Simulation summary

Q: What does GGA-PBE give for NaLiTaNbO6 [R3]?
A: The calculated band gap is 3.29 eV.

Task: estimate the revPBE result for PdPt₂Te₃ [Cmc2₁] (+2% (001) biaxial strain, out-of-plane dimension fixed).
Answer: calculated band gap 0.00 eV

Task: estimate the r²SCAN+rVV10 result for Ta₅RuN₆ [R3] (under 6 GPa pressure).
Answer: calculated band gap 0.00 eV

Q: What does GGA-PBEsol give for Mg₂Sn₂As₃ [R3m] ((10-10) in-plane biaxial strain of -2%)?
A: The calculated band gap is 0.00 eV.